[r2SCAN+SOC] orthorhombic Ta₂Al₃ intermetallic in Fdd2, (100) face, film thickness 4.6 Å: N(E) within ~0.2 eV of E_F = 0.541 states/eV per atom
[EAM (force field)] rhombohedral Ag₄Al₃ intermetallic in R3m, (112̄0) face, film thickness 5.8 Å: surface energy = 1.09 J m⁻²
[PET-OMat-S+D3(BJ) (machine-learned potential)] monoclinic Ga₅InTeSe₅ in Cm, sheet, 1 layer thick: cleaving energy = 0.30 J m⁻²
[HSE] cubic ZrNbMn₄ intermetallic in F4̄3m: N(E) within ~0.4 eV of E_F = 0.410 states/eV per atom, DOS spin polarization near E_F = 16.98 %, largest local magnetic moment (spin contribution) = 3.507 μB
[r2SCAN+D3(BJ)] orthorhombic TiGeTe₄ in Cmc2₁, P_Te center (site 4 of 4), 1/24 substitution: theoretical largest gap near E_F = 0.253 eV, theoretical energy of the lowest unoccupied state relative to the highest occupied state = 0.000 eV
[DFT-LDA] Ti6GaN in R-3: theoretical band gap = 0.00 eV
[DFT-LDA] orthorhombic hafnium zirconium vanadium antimonide (Hf₄Zr₂VSb₂) in Amm2 (remark: doubtful: it includes the strain energy of another functional's geometry): formation energy from the elements = -0.38 eV per atom
[PBEsol+D3] SiC in Amm2, (010) surface, 9.4 Å film: vacuum work function = 4.37 eV; vs lab value: SiC (phase not stated): work function = 3.5 eV (apparent (Richardson) work function, thermionic emission)
[GGA-PBEsol] Cr₄Ru intermetallic, (100) film, t_film ≈ 10 Å, surface ∥ parent {210}_cubic, outermost Cr → W: N(E) within ~0.2 eV of E_F = 1.060 states/eV per atom
[SCAN+rVV10] tetragonal platinum germanide (Pt₂Ge) in I4/mmm, Al_Ge center, 1/8 substitution (remark: doubtful: it includes the strain energy of another functional's geometry): substitutional energy = -1.46 eV
[HSE] monoclinic InGaBi₂ intermetallic in C2/m: theoretical band gap = 0.00 eV
[HSE] rhombohedral cesium beryllium phosphide (Cs₄BeP₂) in R3̄m: B_0 = 15 GPa
[r²SCAN] Ta5Ru in P4/mmm, (110) surface, 11.3 Å film: surface energy = 2.76 J m⁻²
[MACE-MPA-0 (machine-learned potential)] monoclinic Bi₄Se₄ICl₃ in Pm: formation energy from the elements = -0.68 eV per atom
[optB88-vdW] tetragonal platinum palladium silicide (PtPdSi) in P4/nmm, Pt_Pd× center, simulation box of 24 atoms: N(E) within ~0.4 eV of E_F = 0.215 states/eV per atom
[r²SCAN] Fe12PtPd3 in Im-3m, Au substituting for Pd, 1 in 6: N(E) within ~0.4 eV of E_F = 0.860 states/eV per atom, DOS spin polarization near E_F = -71.24 %, M_tot per cell = 71.95 μB, largest local magnetic moment (spin contribution) = 2.964 μB
[HSE] monoclinic Nb₄Au intermetallic in C2/m, (100) face, film thickness 13.4 Å (remark: doubtful: it includes the strain energy of another functional's geometry): surface energy = 3.43 J m⁻²
[DFT-LDA] orthorhombic HfZrIr₂W₂ intermetallic in Imm2: formation energy from the elements = -0.47 eV per atom
[WC] fergusonite yttrium niobate in C2/c, H_O center (4-fold site), 1/16 substitution: theoretical largest gap near E_F = 3.047 eV, theoretical energy of the lowest unoccupied state relative to the highest occupied state = 0.258 eV; vs lab value: undoped YNbO4 (C2/c): optical gap = 4.1 eV (absorbance spectrum)
[HSE] Zn5S4Se in I-4m2, (100) surface, 7.7 Å film: E_vac − E_VBM = 6.55 eV
[GGA-PBEsol] orthorhombic lanthanum copper oxide (La₂Cu₂O₅) in Pbam, Lu_La center, 1/8 substitution: N(E) within ~0.4 eV of E_F = 0.261 states/eV per atom
[HSE] monoclinic manganese tantalum oxide (Mn₂Ta₂O₇) in C2/m (remark: not the ground state): magnetic moment per atom = 0.91 μ_B/atom
[r²SCAN] tetragonal gold tin antimonide (AuSn₅Sb₄) in I4/mmm, Sn_Sb× center (site 1 of 2), simulation box of 30 atoms: N(E) within ~0.4 eV of E_F = 0.468 states/eV per atom
[r²SCAN] hexagonal TiNi₂ intermetallic in P6₃/mmc: N(E) within ~0.4 eV of E_F = 1.278 states/eV per atom
[HISS] TiPd intermetallic, (010) film, film thickness ~11 Å, plane indexed on the ordered lattice, Pt replacing the outermost Pd atoms: vacuum work function = 4.17 eV
[HISS] monoclinic Ag₄Cu intermetallic in C2/c, (110) face, film thickness 8.7 Å: theoretical band gap = 0.00 eV
[r²SCAN] pyrite-type SiN₂(001), film thickness 11.1 Å: surface energy = 2.51 J m⁻²
[r2SCAN+SOC] Ir2AuSi2 in I4/mmm, Sb substituting for Si, 1 in 18: N(E) within ~0.4 eV of E_F = 0.193 states/eV per atom
[GGA-PBEsol] Au5AgZn4 in P4/mmm, (110) surface, 8.6 Å film: N(E) within ~0.2 eV of E_F = 0.288 states/eV per atom
[vdW-DF-C09] tetragonal IrNi intermetallic in I4₁/amd, (100) face, film thickness 5.4 Å: vacuum work function = 5.06 eV
[LAK] 2H-molybdenum ditelluride in P6₃/mmc, Li_Mo center, 1/8 substitution (remark: doubtful: the moment doesn't fit the electron count, so bands are partly filled on this k-mesh): M_tot per cell = 3.624 μB, largest local magnetic moment (spin contribution) = 0.887 μB
[GGA-PBEsol] Co2Pt in I41/amd: N(E) within ~0.4 eV of E_F = 1.149 states/eV per atom, DOS spin polarization near E_F = -52.91 %, largest local magnetic moment (spin contribution) = 1.797 μB